Simulation summary

Formula & Space group & Case & Theory & Remark & Total energy with respect to the Cmce structure [meV/atom] \\
\hline
stannous oxide & Cmce & started as Cmc21 & r²SCAN & doubtful: it includes the strain energy of another functional's geometry & 0.010 \\